GFN1-xTB (tight binding) gives a neutral Se vacancy (next to 3 Mo) in Mo3ReS4Se4 [Pmm2] (24-atom cell) (remark: doubtful: it relaxed to a cell whose proportions differ from the given one's by over 8%) a density of states N(E) averaged over approximately EF ± 0.4 eV of 0.399 states/eV per atom. PBEsol gives the (100) facet of ZnRu2O6 [P4_2/mnm] (9.1 Å film) a work function of 6.30 eV. PBEsol gives a neutral Ni antisite on the S site (next to 1 Co and 3 Cr) in Cr4NiCoS8 [I-4m2] (28-atom cell) (remark: doubtful) a density of states N(E) averaged over approximately EF ± 0.4 eV of 0.723 states/eV per atom, an electron spin polarization in an energy window around EF of 11.78 %, a total spin magnetic moment of the cell of 11.71 μB and a largest local magnetic moment (spin contribution) of 2.563 μB. HSE06 predicts that Sb incorporated on the Pd sublattice in palladium ditelluride [P-3m1] (1 in 9) (remark: doubtful) has a density of states N(E) averaged over approximately EF ± 0.4 eV of 0.379 states/eV per atom. r2SCAN gives S incorporated on the O sublattice (site 3 of 3) in CrLa2O6 [C2/c] (1 in 24) a substitution energy of 3.47 eV. r2SCAN-L predicts that W incorporated on the Nb sublattice (site 3 of 4) in Nb2CN [P3m1] (25% W) has a density of states N(E) averaged over approximately EF ± 0.4 eV of 0.412 states/eV per atom. PBEsol gives the (010) facet of NiPt3Co4 [Immm] (7.5 Å film) a work function of 5.18 eV. v2-sregTM predicts that Ta substituting for Nb (15-fold site) in Nb5AlSn2 [C2/c] (1 in 20) (remark: doubtful: the cells may differ in a second way, such as a distortion that only some of them made, so their differences needn't come from the stated change) has a density of states N(E) averaged over approximately EF ± 0.4 eV of 0.611 states/eV per atom.